Simulation summary

crystal & case & functional & remark & C_Q (e²qQ/h) of ¹⁷O [MHz] & asymmetry parameter η of the electric field gradient tensor \\
\hline
amorphous InGaZnO4 & O atom (neighbours Ga at 1.87 Å (which has 5 O), Zn at 1.91 Å (4 O), In at 2.10 Å (5 O); 2.56 Å from the defect) at interstitial H (charge -1; as H on metal; nearest metals Zn at 1.6 Å, In at 2.0 Å, Zn at 2.5 Å, Zn at 2.5 Å and Ga at 3.0 Å) & LAK on r²SCAN geometries & such values missed their lab check; a learned potential made the glass; usually not the lowest form at this charge & 4.04 & 0.79 \\